With r²SCAN, we obtain for NbIrZn2 (Pmmn) an unscreened free-electron (Drude) plasma energy of 3.29 eV, a lowest bare plasma energy over all polarisations of 2.82 eV, a lowest plasmon energy of 14.54 eV, an absorptance averaged over the solar spectrum in the opaque limit of 46 %, a luminous transmittance of a 10 nm thick film of 20 % and an energy width ΔE of the hyperbolic window of 0.00 eV.
Calculations on Ba2Rh3Ge (R-3m) with r²SCAN yield a barium electric field gradient (Vzz) of 6.41 ×10²¹ V/m², a (Vxx − Vyy)/Vzz at the Ba site of 0.00, a magnitude of CQ(Ba) of 36.6 MHz, a frequency of the uppermost Ba NQR line of 18.3 MHz, a rhodium electric field gradient (Vzz) of -6.29 ×10²¹ V/m² and a (Vxx − Vyy)/Vzz at the Rh site of 0.84.
With r²SCAN, we obtain for orthorhombic Ti3BBi (#63) a DOS at the Fermi level (SOC included) of 0.66 per eV per atom.
Calculations on triclinic SeS (#1) with r2SCAN+SOC yield a spin-splitting energy ΔE (VB) of 15 meV, a linear spin-splitting coefficient for holes of 0.27 eV Å, a conduction-band spin splitting of 9 meV and a conduction band spin splitting parameter αc of 0.17 eV Å.